Relaxed structures from a DFT study of the reaction O-H* + O-Ta(NMe2)4* → (O)2Ta(NMe2)3* + HNMe2 (later ligand exchange; following O-H* + Ta(NMe2)5 → O-Ta(NMe2)4* + HNMe2; the grafted Ta is bonded to one O of the surface) on Si(100)-(2×1), with one OH and one H on each dimer, and every OH on the same side of the row

They can include metastable forms, forms that only their symmetry keeps from distorting, and reference structures, such as a clean host or a free molecule. Many lattices were held, and may come from another functional. Learned potentials proposed many of the starting structures, and made any amorphous part.

A slab (8 C, 47 H, 4 N, 4 O, 56 Si and 1 Ta atoms), relaxed in r2SCAN+rVV10 with the first 32 atoms held:
120
Lattice="10.8715 0 0 0 10.8715 0 0 0 30" pbc="T T F"
H 0.806 0.806 6.005
H 6.239 0.804 6
H 1.912 1.912 6.005
H 7.35 1.914 6
H 3.524 3.524 6.005
H 8.957 3.522 6
H 4.63 4.63 6.005
H 10.068 4.632 6
H 0.804 6.239 6
H 6.242 6.242 6.005
H 7.348 7.348 6.005
H 1.914 7.35 6
H 3.522 8.957 6
H 8.959 8.959 6.005
H 4.632 10.068 6
H 10.066 10.066 6.005
Si 0 0 6.928
Si 5.436 0 6.928
Si 2.718 2.718 6.928
Si 8.154 2.718 6.928
Si 0 5.436 6.928
Si 5.436 5.436 6.928
Si 2.718 8.154 6.928
Si 8.154 8.154 6.928
Si 4.077 1.359 8.287
Si 9.513 1.359 8.287
Si 1.359 4.077 8.287
Si 6.795 4.077 8.287
Si 4.077 6.795 8.287
Si 9.513 6.795 8.287
Si 1.359 9.513 8.287
Si 6.795 9.513 8.287
Si 8.131 0.024 9.639
Si 5.456 2.704 9.643
Si 10.847 2.741 9.641
Si 8.171 5.414 9.646
Si 2.696 5.459 9.642
Si 0.027 8.129 9.639
Si 5.416 8.172 9.642
Si 2.74 10.846 9.644
Si 1.354 1.358 10.916
Si 4.078 4.087 10.927
Si 6.787 6.79 10.933
Si 9.515 9.511 10.907
Si 6.798 1.368 11.07
Si 9.509 4.074 11.078
Si 1.361 6.792 11.078
Si 4.079 9.503 11.076
Si 2.722 2.712 12.227
Si 8.174 8.143 12.227
Si -0.001 10.862 12.232
Si 5.429 5.438 12.274
Si 8.156 2.714 12.484
Si 0.005 5.425 12.471
Si 2.729 8.136 12.481
Si 5.449 10.868 12.453
Si 9.584 1.277 13.726
Si 4.019 1.417 13.693
Si 1.431 3.994 13.714
Si 6.729 4.141 13.746
Si 9.452 6.854 13.721
Si 6.883 9.444 13.69
Si 1.297 9.571 13.702
Si 4.134 6.721 13.784
Si 2.23 0.491 14.896
Si 0.511 2.199 14.945
Si 4.917 3.206 14.922
Si 7.634 5.968 14.928
Si 5.941 7.694 14.946
Si 10.38 8.655 14.915
Si 8.662 10.348 14.949
Si 3.204 4.902 14.98
H 2.636 0.103 16.278
H 5.229 2.823 16.333
H 7.987 5.649 16.343
H 10.74 8.31 16.325
H 8.686 3.149 16.436
O 0.112 2.586 16.472
O 2.82 5.279 16.546
O 5.556 8.193 16.487
O 8.18 10.648 16.514
H 10.356 4.929 16.677
H 6.144 8.875 16.831
H 7.298 2.146 16.896
H 8.678 0.455 17.017
H 2.165 4.718 17.002
H 0.565 6.225 17.21
C 8.098 2.79 17.282
C 10.769 5.426 17.556
H 7.614 3.654 17.763
H 1.5 9.994 17.949
H 9.942 5.903 18.107
N 8.94 2.053 18.226
H 3.351 0.82 18.254
N 0.625 4.475 18.398
Ta 0.023 2.548 18.452
H 10.735 10.449 18.452
N 1.307 1.088 18.695
C 0.926 10.56 18.695
H 7.369 0.808 18.865
C 2.707 1.316 18.992
H 2.937 2.387 18.966
H 2.095 5.832 19.046
C 8.111 1.497 19.291
C 1.324 5.173 19.468
H 1.102 10.098 19.679
H 7.559 2.283 19.827
H 2.974 0.933 19.989
H 8.718 0.948 20.012
H 1.805 4.464 20.144
H 0.638 5.799 20.057
H 9.377 4.316 20.239
N 10.676 2.667 20.471
C 9.804 3.687 21.028
H 0.983 1.068 21.144
C 0.324 1.84 21.537
H 8.971 3.238 21.589
H 10.347 4.341 21.726
H 10.382 1.347 22.096
H 0.888 2.44 22.27

A slab (8 C, 47 H, 4 N, 4 O, 56 Si and 1 Ta atoms), relaxed in r2SCAN+rVV10 with the first 32 atoms held:
120
Lattice="10.8715 0 0 0 10.8715 0 0 0 30" pbc="T T F"
H 0.806 0.806 6.005
H 6.239 0.804 6
H 1.912 1.912 6.005
H 7.35 1.914 6
H 3.524 3.524 6.005
H 8.957 3.522 6
H 4.63 4.63 6.005
H 10.068 4.632 6
H 0.804 6.239 6
H 6.242 6.242 6.005
H 7.348 7.348 6.005
H 1.914 7.35 6
H 3.522 8.957 6
H 8.959 8.959 6.005
H 4.632 10.068 6
H 10.066 10.066 6.005
Si 0 0 6.928
Si 5.436 0 6.928
Si 2.718 2.718 6.928
Si 8.154 2.718 6.928
Si 0 5.436 6.928
Si 5.436 5.436 6.928
Si 2.718 8.154 6.928
Si 8.154 8.154 6.928
Si 4.077 1.359 8.287
Si 9.513 1.359 8.287
Si 1.359 4.077 8.287
Si 6.795 4.077 8.287
Si 4.077 6.795 8.287
Si 9.513 6.795 8.287
Si 1.359 9.513 8.287
Si 6.795 9.513 8.287
Si 8.136 0.021 9.642
Si 5.46 2.696 9.642
Si 10.851 2.74 9.645
Si 8.184 5.406 9.639
Si 2.692 5.459 9.64
Si 0.022 8.134 9.646
Si 5.411 8.177 9.637
Si 2.729 10.857 9.645
Si 1.352 1.366 10.938
Si 4.071 4.075 10.913
Si 6.798 6.79 10.898
Si 9.519 9.522 10.93
Si 6.809 1.364 11.074
Si 9.522 4.075 11.086
Si 1.351 6.786 11.081
Si 4.064 9.51 11.065
Si 5.447 5.428 12.212
Si 8.168 8.127 12.216
Si 10.868 0.01 12.274
Si 2.723 2.723 12.251
Si 5.438 10.868 12.438
Si 8.178 2.711 12.488
Si 0.013 5.419 12.501
Si 2.709 8.146 12.466
Si 4.031 1.418 13.699
Si 6.733 4.145 13.697
Si 4.151 6.716 13.686
Si 9.44 6.854 13.729
Si 6.863 9.434 13.658
Si 1.289 9.568 13.734
Si 9.594 1.303 13.794
Si 1.451 4.001 13.771
Si 2.268 0.473 14.923
Si 4.957 3.208 14.908
Si 7.615 5.95 14.915
Si 5.925 7.673 14.897
Si 10.33 8.674 14.924
Si 8.6 10.366 14.933
Si 0.567 2.183 15.016
Si 3.272 4.945 14.965
H 2.684 0.115 16.313
H 5.359 2.832 16.3
H 10.37 4.713 16.269
H 7.909 5.584 16.333
H 0.546 6.153 16.28
H 10.666 8.317 16.33
O 5.532 8.207 16.433
O 3.023 5.472 16.508
O 8.058 10.754 16.463
O 0.268 2.554 16.585
H 7.313 10.218 16.761
C 10.82 5.474 16.908
H 4.884 7.657 16.889
H 2.259 5.089 17.028
H 0.568 10.215 17.227
H 10.009 6.087 17.329
H 10.089 0.423 17.639
H 3.489 3.19 17.842
N 0.755 4.869 17.959
C 0.086 10.774 18.043
H 1.604 6.766 18.403
Ta 0.715 2.81 18.461
H 2.59 10.277 18.574
N 1.024 0.815 18.672
H 9.284 4.72 18.823
H 10.591 10.024 18.764
C 3.59 3.285 18.929
C 1.129 5.912 18.91
H 8.029 3.475 18.956
H 4.023 4.278 19.123
C 2.086 0.062 19.302
H 4.314 2.524 19.256
C 8.93 3.889 19.43
H 0.244 6.304 19.437
N 9.957 2.863 19.571
N 2.311 3.117 19.583
H 2.831 0.727 19.737
H 1.823 5.52 19.656
H 8.583 1.304 19.97
H 1.692 10.279 20.097
C 9.469 1.781 20.415
H 8.641 4.277 20.417
H 10.239 1.024 20.558
C 2.392 3.126 21.027
H 9.174 2.177 21.397
H 3.053 2.326 21.396
H 2.799 4.08 21.396
H 1.402 2.984 21.466

A slab (8 C, 47 H, 4 N, 4 O, 56 Si and 1 Ta atoms), relaxed in r2SCAN+rVV10 with the first 32 atoms held:
120
Lattice="10.8715 0 0 0 10.8715 0 0 0 30" pbc="T T F"
H 0.806 0.806 6.005
H 6.239 0.804 6
H 1.912 1.912 6.005
H 7.35 1.914 6
H 3.524 3.524 6.005
H 8.957 3.522 6
H 4.63 4.63 6.005
H 10.068 4.632 6
H 0.804 6.239 6
H 6.242 6.242 6.005
H 7.348 7.348 6.005
H 1.914 7.35 6
H 3.522 8.957 6
H 8.959 8.959 6.005
H 4.632 10.068 6
H 10.066 10.066 6.005
Si 0 0 6.928
Si 5.436 0 6.928
Si 2.718 2.718 6.928
Si 8.154 2.718 6.928
Si 0 5.436 6.928
Si 5.436 5.436 6.928
Si 2.718 8.154 6.928
Si 8.154 8.154 6.928
Si 4.077 1.359 8.287
Si 9.513 1.359 8.287
Si 1.359 4.077 8.287
Si 6.795 4.077 8.287
Si 4.077 6.795 8.287
Si 9.513 6.795 8.287
Si 1.359 9.513 8.287
Si 6.795 9.513 8.287
Si 8.135 0.02 9.642
Si 5.462 2.688 9.64
Si 10.853 2.742 9.645
Si 8.187 5.409 9.639
Si 2.691 5.457 9.639
Si 0.014 8.134 9.65
Si 5.412 8.179 9.636
Si 2.729 10.862 9.646
Si 1.358 1.376 10.944
Si 4.069 4.063 10.904
Si 6.801 6.794 10.897
Si 9.507 9.519 10.94
Si 6.809 1.357 11.078
Si 9.529 4.08 11.087
Si 1.345 6.784 11.077
Si 4.067 9.515 11.064
Si 5.451 5.413 12.184
Si 8.147 8.136 12.244
Si 0 0.011 12.265
Si 2.725 2.734 12.269
Si 2.713 8.141 12.448
Si 8.179 2.715 12.478
Si 0.021 5.416 12.512
Si 5.438 10.865 12.454
Si 4.145 6.685 13.632
Si 4.045 1.432 13.713
Si 6.73 4.142 13.682
Si 9.437 6.854 13.735
Si 6.834 9.426 13.716
Si 1.294 9.564 13.717
Si 9.596 1.31 13.781
Si 1.491 4.037 13.805
Si 2.273 0.463 14.909
Si 4.963 3.23 14.919
Si 7.606 5.946 14.906
Si 5.867 7.623 14.907
Si 10.331 8.69 14.911
Si 8.603 10.383 14.931
Si 0.592 2.182 14.971
Si 3.292 5.013 15.074
H 10.466 4.768 16.249
H 2.629 0.116 16.323
H 5.442 2.813 16.277
H 7.905 5.562 16.321
H 10.682 8.362 16.324
O 5.321 7.962 16.448
H 0.368 6.352 16.463
O 8.099 10.804 16.473
O 0.322 2.512 16.591
O 3.068 5.546 16.559
H 4.605 7.353 16.707
H 7.301 10.342 16.753
C 10.789 5.504 16.986
H 3.264 2.833 17.418
H 1.834 5.03 17.363
H 9.913 5.861 17.534
H 0.16 10.111 17.52
H 8.952 3.819 17.83
N 0.907 4.918 17.908
H 9.849 0.474 17.965
C 10.688 10.757 18.341
Ta 0.733 2.679 18.437
H 4.078 3.997 18.443
C 3.584 3.018 18.453
H 2.347 10.08 18.605
H 4.312 2.234 18.71
H 1.272 6.846 18.708
N 0.901 0.727 18.824
H 7.97 2.732 18.816
C 8.759 3.496 18.854
C 1.084 5.823 19.056
H 10.312 10.1 19.14
N 2.441 2.986 19.349
H 8.378 4.359 19.418
C 1.974 10.791 19.358
N 9.963 2.952 19.471
H 2.807 0.545 19.679
H 1.938 5.498 19.651
H 0.187 5.817 19.683
H 1.628 10.198 20.219
H 8.914 1.593 20.694
C 2.775 3.105 20.747
C 9.699 2.36 20.768
H 3.304 4.048 20.949
H 3.432 2.286 21.075
H 10.598 1.887 21.168
H 1.872 3.087 21.363
H 9.359 3.123 21.483

A slab (8 C, 47 H, 4 N, 4 O, 56 Si and 1 Ta atoms), relaxed in r2SCAN+rVV10 with the first 32 atoms held:
120
Lattice="10.8715 0 0 0 10.8715 0 0 0 30" pbc="T T F"
H 0.806 0.806 6.005
H 6.239 0.804 6
H 1.912 1.912 6.005
H 7.35 1.914 6
H 3.524 3.524 6.005
H 8.957 3.522 6
H 4.63 4.63 6.005
H 10.068 4.632 6
H 0.804 6.239 6
H 6.242 6.242 6.005
H 7.348 7.348 6.005
H 1.914 7.35 6
H 3.522 8.957 6
H 8.959 8.959 6.005
H 4.632 10.068 6
H 10.066 10.066 6.005
Si 0 0 6.928
Si 5.436 0 6.928
Si 2.718 2.718 6.928
Si 8.154 2.718 6.928
Si 0 5.436 6.928
Si 5.436 5.436 6.928
Si 2.718 8.154 6.928
Si 8.154 8.154 6.928
Si 4.077 1.359 8.287
Si 9.513 1.359 8.287
Si 1.359 4.077 8.287
Si 6.795 4.077 8.287
Si 4.077 6.795 8.287
Si 9.513 6.795 8.287
Si 1.359 9.513 8.287
Si 6.795 9.513 8.287
Si 8.134 0.021 9.639
Si 5.457 2.696 9.64
Si 10.85 2.743 9.645
Si 8.178 5.413 9.643
Si 2.693 5.458 9.64
Si 0.022 8.129 9.644
Si 5.415 8.175 9.642
Si 2.734 10.855 9.644
Si 1.361 1.371 10.931
Si 4.073 4.076 10.914
Si 6.793 6.788 10.918
Si 9.511 9.512 10.921
Si 6.805 1.363 11.069
Si 9.521 4.084 11.084
Si 1.352 6.785 11.079
Si 4.069 9.509 11.07
Si 5.435 5.424 12.232
Si 8.164 8.135 12.236
Si 0.003 10.868 12.24
Si 2.726 2.729 12.254
Si 5.443 10.869 12.447
Si 8.164 2.723 12.473
Si 0.016 5.42 12.503
Si 2.723 8.13 12.464
Si 9.587 1.296 13.732
Si 4.05 1.438 13.703
Si 6.723 4.138 13.715
Si 4.126 6.686 13.714
Si 9.449 6.861 13.741
Si 6.857 9.437 13.692
Si 1.296 9.562 13.705
Si 1.479 4.03 13.777
Si 2.272 0.47 14.879
Si 0.572 2.164 14.905
Si 4.941 3.227 14.944
Si 7.615 5.957 14.909
Si 5.901 7.659 14.904
Si 10.349 8.694 14.922
Si 8.621 10.387 14.922
Si 3.235 4.971 15.112
H 2.619 0.144 16.298
H 5.38 2.796 16.313
H 7.92 5.607 16.331
H 10.708 8.387 16.342
H 10.404 4.841 16.364
O 0.242 2.453 16.52
O 5.477 8.122 16.456
O 8.134 10.843 16.457
O 2.915 5.385 16.611
H 4.784 7.564 16.835
H 7.391 10.324 16.787
H 0.088 6.409 16.975
H 8.486 3.048 17.349
C 10.625 5.41 17.269
H 1.683 4.861 17.452
H 3.115 3.416 17.82
H 9.71 5.502 17.859
H 0.884 9.711 18.016
N 0.8 4.731 18.051
Ta 0.289 2.5 18.394
C 8.264 3.168 18.413
H 2.045 0.051 18.572
H 3.917 2.037 18.611
H 7.808 4.156 18.558
H 9.421 9.951 18.584
H 7.522 2.404 18.683
C 3.261 2.905 18.775
C 1.089 10.451 18.803
N 0.019 0.563 18.883
H 1.321 6.539 19.022
N 9.47 3.023 19.22
H 8.819 0.586 19.272
C 1.062 5.504 19.273
C 9.662 10.768 19.277
N 2.004 2.484 19.378
H 3.796 3.608 19.431
H 1.891 5.058 19.824
H 1.188 9.902 19.754
H 0.172 5.51 19.913
H 9.763 10.333 20.285
C 9.224 3.112 20.644
H 2.953 1.102 20.659
C 2.202 1.905 20.691
H 8.792 4.088 20.904
H 8.523 2.332 20.975
H 1.271 1.483 21.075
H 10.156 2.997 21.206
H 2.563 2.666 21.4

A slab (8 C, 47 H, 4 N, 4 O, 56 Si and 1 Ta atoms), relaxed in r2SCAN+rVV10 with the first 32 atoms held:
120
Lattice="10.8715 0 0 0 10.8715 0 0 0 30" pbc="T T F"
H 0.806 0.806 6.005
H 6.239 0.804 6
H 1.912 1.912 6.005
H 7.35 1.914 6
H 3.524 3.524 6.005
H 8.957 3.522 6
H 4.63 4.63 6.005
H 10.068 4.632 6
H 0.804 6.239 6
H 6.242 6.242 6.005
H 7.348 7.348 6.005
H 1.914 7.35 6
H 3.522 8.957 6
H 8.959 8.959 6.005
H 4.632 10.068 6
H 10.066 10.066 6.005
Si 0 0 6.928
Si 5.436 0 6.928
Si 2.718 2.718 6.928
Si 8.154 2.718 6.928
Si 0 5.436 6.928
Si 5.436 5.436 6.928
Si 2.718 8.154 6.928
Si 8.154 8.154 6.928
Si 4.077 1.359 8.287
Si 9.513 1.359 8.287
Si 1.359 4.077 8.287
Si 6.795 4.077 8.287
Si 4.077 6.795 8.287
Si 9.513 6.795 8.287
Si 1.359 9.513 8.287
Si 6.795 9.513 8.287
Si 8.136 0.02 9.64
Si 5.471 2.7 9.642
Si 10.85 2.741 9.636
Si 8.164 5.412 9.65
Si 2.689 5.464 9.636
Si 5.414 8.173 9.638
Si 2.735 10.835 9.643
Si 0.022 8.146 9.651
Si 1.346 1.346 10.908
Si 4.081 4.09 10.899
Si 6.776 6.794 10.933
Si 9.52 9.537 10.942
Si 6.819 1.362 11.076
Si 9.517 4.074 11.073
Si 1.36 6.802 11.08
Si 4.072 9.488 11.077
Si 2.753 2.68 12.175
Si 8.179 8.131 12.228
Si 10.854 0.047 12.29
Si 5.386 5.459 12.263
Si 5.451 10.854 12.431
Si 8.195 2.706 12.492
Si 0.007 5.43 12.463
Si 2.721 8.131 12.504
Si 1.465 3.968 13.616
Si 4.036 1.4 13.669
Si 6.729 4.147 13.651
Si 9.457 6.856 13.744
Si 6.884 9.443 13.669
Si 1.297 9.598 13.706
Si 4.091 6.693 13.847
Si 9.616 1.343 13.868
Si 2.264 0.493 14.911
Si 4.992 3.175 14.862
Si 7.601 5.936 14.882
Si 5.95 7.688 14.918
Si 10.376 8.686 14.923
Si 0.633 2.286 15.034
Si 3.193 4.766 14.994
Si 8.627 10.367 14.966
H 5.435 2.798 16.232
H 10.393 5.342 16.217
H 2.719 0.049 16.257
H 7.83 5.526 16.298
H 10.791 8.361 16.327
O 0.57 2.911 16.548
O 2.647 4.742 16.534
O 5.726 8.279 16.477
O 8.113 10.71 16.513
H 7.38 10.154 16.807
H 5.348 7.657 17.107
C 10.19 5.692 17.23
H 9.641 6.638 17.182
H 1.189 6.444 17.415
H 4.479 1.107 17.723
H 9.574 4.947 17.735
H 9.677 2.484 17.856
Ta 1.693 3.724 18.002
N 0.579 5.842 17.966
H 3.26 6.415 18.085
H 4.644 2.777 18.295
H 2.483 10.794 18.325
H 0.953 0.814 18.362
N 2.687 2.023 18.354
C 4.119 1.837 18.463
C 1.98 0.809 18.734
H 4.737 5.792 18.841
C 9.769 2.646 18.929
C 3.653 5.947 18.989
H 10.75 7.48 19.126
N 0.176 3.251 19.264
H 8.927 3.271 19.271
N 2.993 4.685 19.259
C 0.319 6.486 19.262
H 9.661 1.672 19.434
H 4.394 1.455 19.46
H 1.953 0.696 19.83
H 10.489 5.864 19.818
H 1.242 6.565 19.834
H 3.548 6.654 19.829
H 4.639 4.049 20.427
C 3.541 4.123 20.48
H 3.141 3.126 20.668
C 0.253 3.411 20.706
H 1.118 4.001 21.002
H 10.226 3.915 21.097
H 0.308 2.433 21.212
H 3.308 4.756 21.351

A slab (6 C, 40 H, 3 N, 4 O, 56 Si and 1 Ta atoms), relaxed in r2SCAN+rVV10 with the first 32 atoms held:
110
Lattice="10.8715 0 0 0 10.8715 0 0 0 30" pbc="T T F"
H 0.806 0.806 6.005
H 6.239 0.804 6
H 1.912 1.912 6.005
H 7.35 1.914 6
H 3.524 3.524 6.005
H 8.957 3.522 6
H 4.63 4.63 6.005
H 10.068 4.632 6
H 0.804 6.239 6
H 6.242 6.242 6.005
H 7.348 7.348 6.005
H 1.914 7.35 6
H 3.522 8.957 6
H 8.959 8.959 6.005
H 4.632 10.068 6
H 10.066 10.066 6.005
Si 0 0 6.928
Si 5.436 0 6.928
Si 2.718 2.718 6.928
Si 8.154 2.718 6.928
Si 0 5.436 6.928
Si 5.436 5.436 6.928
Si 2.718 8.154 6.928
Si 8.154 8.154 6.928
Si 4.077 1.359 8.287
Si 9.513 1.359 8.287
Si 1.359 4.077 8.287
Si 6.795 4.077 8.287
Si 4.077 6.795 8.287
Si 9.513 6.795 8.287
Si 1.359 9.513 8.287
Si 6.795 9.513 8.287
Si 8.127 0.021 9.641
Si 5.444 2.694 9.644
Si 10.85 2.744 9.639
Si 8.175 5.43 9.645
Si 2.694 5.456 9.645
Si 0.018 8.118 9.637
Si 5.416 8.178 9.645
Si 2.755 10.852 9.639
Si 1.379 1.371 10.903
Si 4.062 4.07 10.933
Si 6.803 6.816 10.937
Si 9.498 9.488 10.904
Si 6.776 1.351 11.073
Si 9.516 4.09 11.07
Si 1.355 6.788 11.08
Si 4.09 9.518 11.084
Si 5.46 5.414 12.221
Si 0.047 10.82 12.155
Si 2.695 2.727 12.279
Si 8.142 8.183 12.293
Si 8.145 2.721 12.428
Si 0 5.434 12.495
Si 2.728 8.147 12.458
Si 5.445 10.864 12.513
Si 9.601 1.248 13.542
Si 3.997 1.425 13.738
Si 6.743 4.137 13.722
Si 4.17 6.718 13.674
Si 9.443 6.869 13.738
Si 1.302 9.571 13.7
Si 1.398 4.012 13.804
Si 6.877 9.478 13.84
Si 2.188 0.502 14.929
Si 0.41 2.143 14.892
Si 4.934 3.225 14.922
Si 3.253 4.964 14.94
Si 7.651 5.934 14.945
Si 10.388 8.664 14.928
Si 5.917 7.633 14.97
Si 8.752 10.45 14.96
H 2.514 0.135 16.343
H 5.294 2.883 16.331
H 8.021 5.549 16.343
H 10.8 8.302 16.319
O 8.659 0.265 16.446
O 10.579 2.321 16.373
O 3.002 5.574 16.481
O 5.408 8.005 16.51
H 4.694 7.44 16.832
H 2.546 4.997 17.104
H 0.643 3.963 17.533
Ta 9.527 1.472 17.765
H 5.778 1.461 17.924
H 6.899 0.126 18.197
H 6.535 3.763 18.207
H 8.634 9.515 18.327
N 7.745 2.051 18.431
C 6.626 1.125 18.537
C 0.488 3.924 18.613
H 10.175 8.693 18.605
H 8.193 4.08 18.747
C 7.355 3.389 18.836
N 10.253 10.796 18.771
N 10.462 2.84 18.941
H 0.079 4.894 18.939
C 9.544 9.534 18.927
H 1.462 3.805 19.119
H 1.292 9.961 19.065
H 1.183 0.836 19.359
C 0.656 10.76 19.47
H 6.279 1.058 19.579
H 7 3.395 19.878
H 9.274 9.367 19.98
C 10.209 2.82 20.373
H 0.512 10.559 20.543
H 9.531 2.005 20.639
H 9.759 3.765 20.713
H 0.273 2.685 20.937

A slab (6 C, 40 H, 3 N, 4 O, 56 Si and 1 Ta atoms), relaxed in r2SCAN+rVV10 with the first 32 atoms held:
110
Lattice="10.8715 0 0 0 10.8715 0 0 0 30" pbc="T T F"
H 0.806 0.806 6.005
H 6.239 0.804 6
H 1.912 1.912 6.005
H 7.35 1.914 6
H 3.524 3.524 6.005
H 8.957 3.522 6
H 4.63 4.63 6.005
H 10.068 4.632 6
H 0.804 6.239 6
H 6.242 6.242 6.005
H 7.348 7.348 6.005
H 1.914 7.35 6
H 3.522 8.957 6
H 8.959 8.959 6.005
H 4.632 10.068 6
H 10.066 10.066 6.005
Si 0 0 6.928
Si 5.436 0 6.928
Si 2.718 2.718 6.928
Si 8.154 2.718 6.928
Si 0 5.436 6.928
Si 5.436 5.436 6.928
Si 2.718 8.154 6.928
Si 8.154 8.154 6.928
Si 4.077 1.359 8.287
Si 9.513 1.359 8.287
Si 1.359 4.077 8.287
Si 6.795 4.077 8.287
Si 4.077 6.795 8.287
Si 9.513 6.795 8.287
Si 1.359 9.513 8.287
Si 6.795 9.513 8.287
Si 8.134 0.024 9.644
Si 5.471 2.701 9.64
Si 10.845 2.74 9.642
Si 8.162 5.411 9.643
Si 2.696 5.461 9.64
Si 0.024 8.145 9.645
Si 5.412 8.174 9.644
Si 2.736 10.836 9.638
Si 1.345 1.337 10.906
Si 4.096 4.09 10.908
Si 6.778 6.785 10.932
Si 9.521 9.532 10.933
Si 6.809 1.367 11.082
Si 9.495 4.071 11.073
Si 1.365 6.807 11.072
Si 4.072 9.504 11.08
Si 2.763 2.669 12.161
Si 8.18 8.128 12.214
Si 10.86 0.027 12.289
Si 5.411 5.448 12.286
Si 10.865 5.437 12.432
Si 8.162 2.715 12.511
Si 2.721 8.148 12.5
Si 5.447 10.867 12.451
Si 1.446 3.966 13.554
Si 4.024 1.417 13.7
Si 6.716 4.148 13.743
Si 9.455 6.85 13.722
Si 6.875 9.42 13.659
Si 1.294 9.588 13.734
Si 9.593 1.324 13.834
Si 4.115 6.726 13.818
Si 2.238 0.508 14.925
Si 4.91 3.217 14.931
Si 3.129 4.856 14.91
Si 7.647 5.951 14.933
Si 10.373 8.65 14.934
Si 8.625 10.329 14.934
Si 0.596 2.291 14.966
Si 5.954 7.684 14.959
H 2.652 0.139 16.313
H 5.237 2.841 16.343
H 8.027 5.599 16.334
H 10.724 8.284 16.343
O 2.423 5.007 16.394
O 0.486 2.952 16.461
O 5.589 8.205 16.497
O 7.984 10.57 16.468
H 6.151 8.929 16.802
H 8.554 0.138 17.106
H 3.506 6.574 17.648
Ta 1.41 4.132 17.79
H 8.553 4.143 17.915
H 0.503 1.288 18.3
H 9.648 2.799 18.262
H 9.333 6.447 18.295
H 2.033 0.438 18.549
N 10.511 4.708 18.493
C 9.371 3.808 18.569
N 2.142 2.539 18.727
C 3.299 6.508 18.714
H 0.125 6.72 18.849
C 1.422 1.287 18.887
H 4.053 1.679 18.941
C 10.143 6.045 18.921
N 2.37 5.434 19.001
H 2.896 7.477 19.049
H 4.251 6.361 19.246
H 3.972 3.42 19.276
C 3.438 2.475 19.383
H 8.983 3.766 19.598
H 1.167 1.114 19.944
H 9.784 6.04 19.962
C 2.119 5.364 20.432
H 3.328 2.252 20.456
H 1.419 4.559 20.672
H 1.698 6.308 20.808
H 3.054 5.183 20.985

A slab (6 C, 40 H, 3 N, 4 O, 56 Si and 1 Ta atoms), relaxed in r2SCAN+rVV10 with the first 32 atoms held:
110
Lattice="10.8715 0 0 0 10.8715 0 0 0 30" pbc="T T F"
H 0.806 0.806 6.005
H 6.239 0.804 6
H 1.912 1.912 6.005
H 7.35 1.914 6
H 3.524 3.524 6.005
H 8.957 3.522 6
H 4.63 4.63 6.005
H 10.068 4.632 6
H 0.804 6.239 6
H 6.242 6.242 6.005
H 7.348 7.348 6.005
H 1.914 7.35 6
H 3.522 8.957 6
H 8.959 8.959 6.005
H 4.632 10.068 6
H 10.066 10.066 6.005
Si 0 0 6.928
Si 5.436 0 6.928
Si 2.718 2.718 6.928
Si 8.154 2.718 6.928
Si 0 5.436 6.928
Si 5.436 5.436 6.928
Si 2.718 8.154 6.928
Si 8.154 8.154 6.928
Si 4.077 1.359 8.287
Si 9.513 1.359 8.287
Si 1.359 4.077 8.287
Si 6.795 4.077 8.287
Si 4.077 6.795 8.287
Si 9.513 6.795 8.287
Si 1.359 9.513 8.287
Si 6.795 9.513 8.287
Si 8.134 0.023 9.644
Si 5.472 2.699 9.637
Si 10.844 2.74 9.64
Si 8.161 5.414 9.645
Si 2.696 5.462 9.64
Si 0.023 8.146 9.644
Si 5.412 8.174 9.644
Si 2.737 10.835 9.639
Si 1.345 1.338 10.904
Si 4.1 4.091 10.903
Si 6.776 6.788 10.936
Si 9.518 9.529 10.935
Si 6.806 1.363 11.081
Si 9.496 4.073 11.072
Si 1.365 6.812 11.072
Si 4.073 9.501 11.083
Si 2.766 2.671 12.153
Si 8.176 8.13 12.225
Si 10.862 0.023 12.285
Si 5.409 5.447 12.286
Si 10.866 5.443 12.43
Si 8.156 2.717 12.502
Si 2.725 8.145 12.505
Si 5.447 10.862 12.457
Si 1.468 3.989 13.542
Si 4.021 1.418 13.693
Si 6.713 4.145 13.739
Si 9.452 6.846 13.727
Si 6.875 9.422 13.679
Si 1.292 9.585 13.738
Si 9.585 1.323 13.816
Si 4.117 6.719 13.825
Si 2.229 0.517 14.921
Si 0.597 2.299 14.902
Si 4.91 3.209 14.928
Si 3.129 4.864 14.949
Si 7.65 5.936 14.943
Si 10.367 8.652 14.933
Si 8.63 10.339 14.946
Si 5.956 7.671 14.969
H 2.599 0.196 16.336
H 5.282 2.775 16.308
H 8.029 5.57 16.343
H 10.712 8.287 16.342
O 0.469 2.973 16.404
O 2.412 5.012 16.415
O 5.58 8.165 16.513
O 8.016 10.597 16.485
H 6.139 8.881 16.841
H 8.576 0.213 17.098
H 10.488 1.317 17.675
Ta 1.412 3.965 17.78
H 4.104 5.321 18.123
H 5.193 3.932 18.217
H 0.907 7.647 18.287
H 9.601 6.509 18.421
H 2.393 6.704 18.431
N 3.163 3.489 18.609
N 0.616 5.579 18.588
H 4.359 1.759 18.704
C 4.302 4.395 18.663
C 10.556 1.48 18.753
H 9.56 4.783 18.836
C 1.374 6.799 18.808
N 0.421 2.694 19.023
C 10.101 5.717 18.996
H 0.171 0.601 19.208
H 2.666 1.525 19.183
H 9.537 1.531 19.174
C 3.506 2.219 19.225
H 4.545 4.644 19.707
H 1.417 7.042 19.88
H 10.033 5.983 20.062
H 3.799 2.356 20.278
C 0.501 2.914 20.459
H 1.07 3.819 20.683
H 10.368 3.021 20.896
H 0.988 2.069 20.969
